Q: What does DFT-r2SCAN give for a (130)-oriented surface of HfZrO (space group No. 65)?
A: The surface energy is 1.9 J/m2.

Task: estimate the r²SCAN+U result for Zn2Ni3O8 (space group R-3m).
Answer: calculated band gap 0.1 eV